Calculated properties

Task: estimate the r2SCAN on r2SCAN+rVV10 geometries result for a vacuum-separated ZrO2 (011) slab containing 8 cation planes and constructed from the non-centrosymmetric orthorhombic structure (space group Pca2_1) (polar axis c, with 1 × (O replaced by N on the positive face and H⁺ added on the negative face) per 38 Å² cell) (remark: not checked against measurements; rough, as the bare film leaves this phase).
Answer: reaction energy ΔEr of the bare film with NH3, releasing H2O, per pair of charges placed on the faces (negative if exothermic) 2.377 eV

Task: estimate the one-shot HSE06 on r2SCAN+rVV10 orbitals and geometries result for a vacuum-separated HfO2 (011) slab containing 8 cation planes and constructed from the non-centrosymmetric orthorhombic structure (space group Pca2_1) (polar axis c, with 3 HCl taken up on each face per 37 Å² cell) (remark: not checked against measurements; includes the effect of the field from its faces' net charge; it may have no barrier to the lower form; rough, as the bare film leaves this phase; only metastable).
Answer: energy of adsorption on the initially bare film, per HCl (negative when energetically favoured) -0.934 eV

Task: estimate the r2SCAN on r2SCAN+rVV10 geometries result for a vacuum-separated Hf0.5Zr0.5O2 (001) slab containing 6 cation planes and constructed from the non-centrosymmetric orthorhombic structure (space group Pca2_1) (polar axis c, Hf and Zr in alternate planes, with 2 × (F⁻ added on the positive face and O replaced by F on the negative face) per 26 Å² cell, faces named by its polarization as cut) (remark: not checked against measurements; the film left that phase as it relaxed, and what it became depends on the search; rough, as the bare film leaves this phase).
Answer: reaction energy ΔEr of the bare film with HF, releasing H2O, per pair of charges placed on the faces (negative if exothermic) -3.065 eV